crystal  symmetry  theory  result
Sr₃STe₂  C2/m, No. 12  MACE-MPA-0 (machine-learned potential)  average volume per atom 34.4 Å^3/atom
Ti₆NbV₂Zn₃  Cmmm, No. 65  DFT-PBEsol  density 6.162 g/cm³; mean nearest-neighbour (NN) spacing 2.657 Å; a-axis length 4.477 Å; cell parameter along the b axis 13.45 Å; c 6.070 Å; mean interatomic distance between vanadium and its 8 nearest neighbouring atoms 2.667 Å